First-principles data

scalar-relativistic r²SCAN run on pair of neutral La and Os atoms in vacuum, lowest electronic state found, relative to the separated-atom limit (remark: not checked against measurements; r2SCAN's free La atom has a configuration that isn't the lowest in CCSD(T); lacks spin-orbit coupling, which matters here) finished: V(r = 1.8 Å) = -1.658 eV, V(r = 2 Å) = -4.937 eV
B3LYP-D4/C-PCM with no outer waters run on [Co(C2HO4)(H2O)5]+ (solvent: water), octahedral, quartet, ligand bound by 1 carboxyl O, protonated at carboxyl O; ligand, in any protonation state: oxalate finished: O–H distance for the bond involving the most positive hydrogen atom = 0.971 Å, vibrational ZPE = 422.3 kJ/mol, number of atoms coordinated to Co = 6
r²SCAN (VASP) run on InP (space group F-43m), Zr on In's site at the intrinsic stacking fault on (111), charge +1, relative to its site in the bulk on the polar fault's lower-energy side (remark: not checked against measurements; uncertain by about 0.005 eV from the potential step across the fault) finished: segregation energy in a hexagonally stacked layer 0.4 Å from the fault centre towards the cation face = -0.069 eV, relative defect energy ΔE at a hexagonal (h) site 3.0 Å from the fault mid-plane towards the anion-polar face = -0.032 eV, relative energy of the site with local cubic stacking 3.9 Å from the fault midplane on the cation-face side = -0.030 eV, relative energy of the site with local cubic stacking 10.7 Å from the fault midplane on the cation-face side = 0.000 eV
HSE06 (relaxed in HSE06) run on low-density a-InGaZnO4 containing one V_O, ρ = 5.53 g cm⁻³, realization no. 4 of the 168-atom cell (remark: a learned potential made the glass; not checked against measurements; the RPA puts such levels lower in energy; corrected for the glass's own relaxation) finished: thermodynamic (+2/0) level measured downwards from the conduction band minimum, with the site optimized separately for each charge state = 0.24 eV
DFT (r2SCAN) run on GaN (wurtzite), Lu content 8.33% of cation sites, (0001) growth plane, +2% biaxial strain, disorder represented by a single quasi-random Ga44Lu4N48 supercell (remark: not checked against measurements) finished: ε⊥^S (static, E ⊥ c) = 10.54, static dielectric tensor component ε33 at fixed strain = 11.70
HISS run on •Si≡C3 center with H added close to the interface of SiO2 with (11-20)-oriented 4H-SiC, 0.8 Å on the 4H-SiC side of interface 1 (remark: one site in one model; shallow levels aren't counted; a lower structure may be missing) finished: stable charge state at the VBM of 4H-SiC = 1 e, equilibrium defect charge with EF aligned to the bottom of the conduction band of 4H-SiC = 0.00 e
PBEsol on r²SCAN+rVV10 geometries run on La in place of Hf at the 180° domain wall on (010) in polar orthorhombic (Pca21) Hf0.5Zr0.5O2, with the tetragonal pattern kept and the polar layers in register, cations ordered in planes that alternate along c, charge -1, defect at (0, 0, 0) of the non-polar parent's cell, one defect per 53 Å² of wall (remark: not checked against measurements; the wall slides freely from some places; uncorrected for its images' field, which can attract the wall) finished: defect–domain-wall binding energy (positive = attractive) = 0.187 eV
r²SCAN+rVV10 run on romarchite (tin monoxide), point defect Rh_Sn finished: distance between Rh and its nearest neighbor O in the 0 charge state = 2.00 Å, distance of the Rh atom from the lattice site, charge 0 = 0.71 Å, distance between Rh and its nearest neighbor O in the -1 charge state = 2.06 Å, distance of the Rh atom from the lattice site, charge -1 = 0.87 Å
r²SCAN+rVV10 run on slab model of the orthorhombic Pca21 ZrO2 (001) surface (free-standing, 6 cation layers), polarization along c, 1 F⁻ adsorbed on the positive surface and 1 O replaced by F on the negative surface per 27 Å² cell (remark: not checked against measurements) finished: surface stress along the 5.06 Å cell edge (tensile positive) = 1.91 N/m, in-plane surface stress normal to the 5.06 Å lattice vector (positive = tensile) = -0.43 N/m, surface shear stress magnitude along the 5.06 Å cell vector = 2.33 N/m
ωB97M-V//ωB97X-D3(BJ) run on reaction WBr5⁺(g) → WBr4(g) + Br⁺(g) (remark: not checked against measurements) finished: energy of dissociation at 0 K = 4.96 eV
hybrid DFT (HSE06) run on quartz (silica) (space group P3221), point defect Au_Si, overall spin moment 0 μB when the defect charge is -1, 1 μB when it is -2 (remark: a lower electronic state was found; one vibration describes it poorly; such barriers missed their lab check, and real ones can be far lower) finished: ΔEb for electron capture, q = -1 (classical, from potential energy curves along the configuration coordinate) = 0.08 eV, Marcus barrier height for electron trapping at the defect with charge -1 = 0.01 eV, hole capture barrier from Marcus theory (initial charge state -2) = 1.77 eV
RPBE//rev-vdW-DF2 run on reaction of adsorbed Ti(NH)F3 to give adsorbed Ti(HF)NF2 on a slab of TiN(100) terminated by N/Ti (remark: this method puts whole depositions too far uphill; a bond is so stretched that an adsorbate may be little more than its pieces) finished: reaction energy with each species adsorbed separately = 2.13 eV
HSE06 (partly with r²SCAN force constants) + T-matrix and Boltzmann transport run on wurtzite zinc oxide, point defect Be_Zn, 1 × 10²⁰ neutral defects per cubic centimeter (remark: the same calculation in r2SCAN missed its lab check; the longest shear waves are probably too slow) finished: mean inverse phonon lifetime at 0.5 THz from defect-induced force-constant changes alone = 0.025 ns⁻¹, mean inverse phonon lifetime at 1 THz from defect-induced force-constant changes alone = 0.27 ns⁻¹
r²SCAN+rVV10 run on atomic N adsorbed on bare cubic TaN(100), distorted, coverage 0.65 per nm² (remark: the thin slab distorts; the surface is metastable, as it has a lower form; a bond of the surface opens) finished: d_min(N_ads-Ta_surf) = 1.71 Å
transition-state theory with Eckart tunneling on ωB97M-V//ωB97X-D3(BJ) run on gas-phase ligand exchange between WF6 and BCl3 to form WClF5 and BCl2F (remark: not checked against measurements) finished: log10(k∞/cm³ molecule⁻¹ s⁻¹) at 100 °C = -24.7, log10(k∞/cm³ molecule⁻¹ s⁻¹) at 200 °C = -22.4, log10(k∞/cm³ molecule⁻¹ s⁻¹) at 300 °C = -20.9, log10(k∞/cm³ molecule⁻¹ s⁻¹) at 400 °C = -19.8
RPBE on rescaled r²SCAN geometries run on single F atom inserted into amorphous WN, average over structural realizations, fractional occupancy 0.5 at the lowest-energy site, at equilibrium in an ideal F2 atmosphere (remark: not checked against measurements; a cell of the glass isn't fully settled; a learned potential made the glass) finished: log₁₀ P (gas pressure P in bar) at 25 °C = -61.4, log₁₀ P (gas pressure P in bar) at 100 °C = -47.2, log₁₀ P (gas pressure P in bar) at 400 °C = -22.3